PBEsol ΔSCF on r²SCAN+rVV10 geometries gives a surface Hf atom (bonded to 5 O, and to F of the adsorbate; 0.9 Å below the adsorbate-free surface's top heavy atom; Hf-O 2.01 to 2.19 Å, Hf-adsorbate F 2.12 Å) beside reacted hexafluorobutadiene (split into C4F4 (on Hf and O) and 2 × F (on Hf)) on pristine (001) facet of m-HfO₂ (coverage 0.95 per nm²) (remark: its lab check passed, but had no case like this; the surface is metastable, as it has a lower form; its calibration, in a metal, may not carry over; other products may be lower; less sure for a transition metal in a compound) a Hf 4f7/2 binding energy (referenced to the vacuum level of the adsorbate-free surface, calibrated to one measured line) of 21.48 eV.
HSE06-D3(BJ)//r²SCAN+rVV10 predicts that the etch step (*Ge)2(*GeH)Ge(SH) + HF(g) + H2O(g) → (*Ge)(*GeH)GeF(SH) + *GeH + H2O(g) (HF breaking the Ge-Ge back bond, with H2O as the proton's relay) on Ge(100)-(2×1) slab, one SH plus one H per dimer, every SH on the same row side (at a site where one Ge atom starts bonded to S at 2.26, Ge at 2.45, Ge at 2.46, Ge at 2.50 Å, 1.28 nm² cell) (remark: not checked against measurements; a better way to the gas may need less) has an E_des(product) of 0.45 eV.
PBEsol gives Al at the coincidence interface of Rh(111) with TiN(001) (one solute atom per 1.00 nm², matched at 16:11 surface cells, rotated by 4.3°, TiN strained by 2.4% and -0.8%) (remark: the same calculation in r2SCAN missed its lab check; an idealized interface, with no sites tried inside the TiN) an effect of solute on work of separation, per solute atom, Rice-Wang (positive = cohesion-enhancing, negative = embrittling), TiN-side fracture surface carrying the solute of 3.14 eV.
HSE06-D3(BJ)//r²SCAN+rVV10 predicts that the reaction SH* → S* + H* (decomposition of an adsorbed fragment; the group's H moves to a surface Sb atom that is three or more bonds from its site, and its S atom bonds to a surface Sb atom that is bonded to its site) at two bonded surface atoms (Ga-SH and Sb-H) on otherwise uncovered (110) surface of GaSb (1.58 nm² cell) (remark: r2SCAN+rVV10 missed its lab check on barriers) has an Ea of 1.97 eV and an energy barrier of the reverse step of 0.11 eV.
harmonic transition-state theory on optB88-vdW//rev-vdW-DF2 gives the reaction CH* → C* + H* on Al/Cu-terminated θ-CuAl2(101) (remark: the same calculation in rev-vdW-DF2 missed its lab check on barriers) a log10 k_fwd (s⁻¹) at 200 °C of 0.6, a log10 k_fwd (s⁻¹) at 300 °C of 2.8 and a log10 k_fwd (s⁻¹) at 400 °C of 4.4.
r²SCAN on r²SCAN+rVV10 geometries predicts that a free-standing (001) film of 6 cation layers cut from monoclinic (P21/c) Hf0.5Zr0.5O2 (Hf and Zr in alternate planes, 2×1 cell, bare, doped with 1 Y for Hf and 1 interstitial H per 53 Å² cell, dopants in the middle layers) (remark: not checked against measurements; its sign can depend on which middle layer the dopants took) has a Δ(ΔE_vac) on doping (higher minus lower vacuum-level face of the undoped film) of -0.29 eV.
LAK on r²SCAN geometries gives an O atom (bonded to 2 Ga and 2 Zn; 3.76 Å from the defect) at interstitial H (charge +1; as a hydroxyl; nearest metals Ga at 2.4 Å, Zn at 2.5 Å, Zn at 2.6 Å, Zn at 2.8 Å and Ga at 2.9 Å) in amorphous Ga-Zn oxide (Ga:Zn = 1:2) (remark: such values missed their lab check; a learned potential made the glass; includes a lasting rearrangement of the glass) a ¹⁷O quadrupolar coupling constant C_Q of -3.33 MHz.
r²SCAN on r²SCAN+rVV10 geometries gives an unsupported 6-cation-layer ZrO₂ (-111) slab cleaved from the monoclinic P21/c phase (with 2 H2O taken up on each face, doped with 2 Gd for Zr and 1 O vacancy per 44 Å² cell, dopants in the middle layers) (remark: not checked against measurements) a solution energy with chemical potentials set by bixbyite-type Gd₂O₃ and m-ZrO₂ of 0.693 eV per Gd.
ωB97M-V//ωB97X-D3(BJ) gives the reactant complex of the gas-phase ligand exchange YCp3 + AlH3 → YHCp2 + AlH2Cp (singlet) (remark: not checked against measurements) a relative enthalpy at 298 K (vs. separated reactants) of -52.8 kJ/mol.
PBEsol on HSE06 geometries predicts that a pair made of C on the Si site and a vanadium dopant on a Si site in 4H-SiC (4H polytype, charge -1, spin 1, on the quasi-cubic site of Si and the quasi-cubic site of Si, about C1 symmetry, nucleus: V with 4 C at 2.01 to 2.05 Å, part of the defect and with the most spin) (remark: not checked against measurements) has a vanadium-51 quadrupolar coupling CQ of -2.48 MHz.
one-shot HSE06 on r²SCAN+rVV10 orbitals and geometries gives a free-standing (001) film of 6 cation layers cut from monoclinic (P21/c) ZrO2 (2×1 cell, bare, doped with 1 Ca for Zr and 1 O vacancy per 54 Å² cell, dopants in the middle layers) (remark: not checked against measurements; the doped film is only metastable) an E_sol(Ca) per Ca, rocksalt CaO absorbed, monoclinic ZrO₂ expelled of 1.120 eV per Ca.
r²SCAN-D4//ωB97X-D3(BJ) gives the gas-phase dissociative electron attachment e⁻ + LaEt3 → LaEt2 + C2H5⁻ (remark: not checked against measurements) a 0 K thermochemical threshold energy of 2.92 eV.
LAK with a full core hole on r²SCAN geometries predicts that an O atom (of a hydroxyl; neighbours Zn at 2.07 Å (which has 5 O), Zn at 2.13 Å (4 O), In at 2.36 Å (6 O); H at 0.968 Å; 0.97 Å from the defect) at interstitial H (charge +1; as a hydroxyl; nearest metals Zn at 2.5 Å, Zn at 2.5 Å, Zn at 2.7 Å, Zn at 2.7 Å and In at 2.8 Å) in non-crystalline In-Zn oxide of metal composition In:Zn = 1:2 (remark: such values missed their lab check; a learned potential made the glass) has an O K-edge XAS onset shift vs. the same atom in the defect-free structure of 1.79 eV and a shift in the center of gravity of the O K-edge absorption relative to the same atom without the defect of 1.07 eV.
RPBE//rev-vdW-DF2 predicts that the reaction TaF5* → TaF4* + F* on Al-terminated Al3Ta(110) precovered with 3.6 CH3CH(CH2)CH3 per nm² (1.4 nm² cell) (remark: the layer rearranges into a higher form than its reference, and a lower one may exist; an adsorbed state may be short-lived; the reactant is unbound in this method, so this means little) has an activation energy from the adsorbed reactant of 0.11 eV.
rev-vdW-DF2 gives an ordered monolayer of the sulfonic acid C10H5F17O3S (R-SO3H → RSO3* + ½ H2, R = 1H,1H,2H,2H-perfluorodecyl) on pristine (100) face of TiN (3.74 molecules per nm², 2 per cell) a number of tail bonds in the gauche conformation of 1 per cell, a ⟨N_bonds⟩ (molecule–surface) of 2 per molecule and a mean bonding distance between oxygen in the molecule and titanium in the surface of 2.10 angstrom.
r²SCAN ΔSCF predicts that the (P_Si–Si_Hf) defect complex in HfSiO₄ (I4₁/amd, no. 141) (charge +1, atom: O with 1 P at 1.51 Å and 1 Hf at 2.10 Å, 1.5 Å from the defect) (remark: such values missed their lab check) has a ΔEB(O 1s) relative to the perfect crystal of 0.67 eV, an initial-state term of ΔEB(O 1s) (defective minus perfect crystal) of 0.43 eV and a final-state contribution to the O 1s core-level shift relative to the perfect crystal of 0.24 eV.